DFT results

With r2SCAN+U, we obtain for strontium dysprosium molybdenum oxide (Sr2DyMoO6) (P21/c) an effective electron mass in the b direction of 0.68 mₑ, a me* along a of 0.75 mₑ and a me* (⊥ ab) of 10 mₑ.
Calculations on CaMg2Au intermetallic (Cmcm) with DFT-r2SCAN yield a bulk elastic modulus of 47 GPa.